Computed values

Within rev-vdW-DF2, a free-standing 2D crystal of ordered Sn₀.₅Ge₀.₅Se₀.₆₂₅Te₀.₃₇₅ (space group Pm, no. 6) (layer count 1) (remark: doubtful: the cells may differ in a second way, such as a distortion that only some of them made, so their differences needn't come from the stated change) is found to have a hole effective mass m_h* harmonically averaged over directions of 0.141 m_0.
cubic potassium fluorosilicate was studied in LDA (remark: doubtful), where its hole effective mass m_h* harmonically averaged over directions equals 4.309 m_0.
Within v2-sregTM, K4Au4Se7S (space group Imm2) is found to have a hole effective mass m_h* harmonically averaged over directions of 1.846 m_0.
CaMgS₂ (space group Cmcm, no. 63) was studied in rSCAN, where its hole effective mass m_h* harmonically averaged over directions equals 0.556 m_0.
Within PBEsol, BiSb3O2S4 (space group Cm) is found to have a hole effective mass m_h* harmonically averaged over directions of 0.623 m_0 and a ΔE_mix vs. C2/m Bi₂OS₂ and C2/m Sb₂OS₂ of 16.69 meV/atom.
Within LDA, a sheet of CoI3 (space group C2/m) (2 layers) (remark: doubtful) is found to have a hole effective mass m_h* harmonically averaged over directions of 5.419 m_0.
Within r2SCAN, LiSrP (space group Pnma, no. 62) is found to have a hole effective mass m_h* harmonically averaged over directions of 0.418 m_0, an isotropic shear modulus μ (Hill approximation) of 30.08 GPa, a VRH Young's modulus of 73.87 GPa, a max. Γ phonon freq. (computed cell) of 377.9 cm^-1, a Voigt-Reuss-Hill Poisson ratio ν_VRH of 0.228 and a speed of sound (longitudinal, polycrystalline) of 5.172 km s⁻¹.
CsBaIrH₆ (space group F4̄3m, no. 216) was studied in r2SCAN (remark: doubtful), where its hole effective mass m_h* harmonically averaged over directions equals 7.538 m_0.
Pb₃Nb₂O₈ (space group R3̄m, no. 166) was studied in r2SCAN, where its hole effective mass m_h* harmonically averaged over directions equals 0.922 m_0.
Sr₄Ca₂SSe₃Te₂ (space group C2/m, no. 12) was studied in r2SCAN, where its hole effective mass m_h* harmonically averaged over directions equals 0.443 m_0 and its ΔE_mix vs. C2/m Ca₆SSe₃Te₂ and C2/m Sr₆SSe₃Te₂ equals 30.07 meV/atom.
Within r²SCAN+D3(BJ), a free-standing 2D crystal of N₂SI₂ (space group P2₁/c, no. 14) (2-layer stack) is found to have a hole effective mass m_h* harmonically averaged over directions of 0.810 m_0.
Within PBEsol, NaInSe2 (space group R-3m) is found to have a hole effective mass m_h* harmonically averaged over directions of 0.578 m_0.
A free-standing 2D crystal of SnZnS₂ (space group Cm, no. 8) (layer count 1) was studied in r²SCAN+D3(BJ)-ATM+SOC, where its hole effective mass m_h* harmonically averaged over directions equals 0.727 m_0.
Al₂Te₂Se (space group I4₁md, no. 109) was studied in mBEEF, where its hole effective mass m_h* harmonically averaged over directions equals 0.433 m_0.
ordered Al₀.₇₅Ga₀.₂₅Sb₀.₅As₀.₅ (space group Amm2, no. 38) was studied in LDA, where its hole effective mass m_h* harmonically averaged over directions equals 0.153 m_0.
Within r2SCAN, K₂PbSeTe (space group P2₁/m, no. 11) is found to have a hole effective mass m_h* harmonically averaged over directions of 0.706 m_0.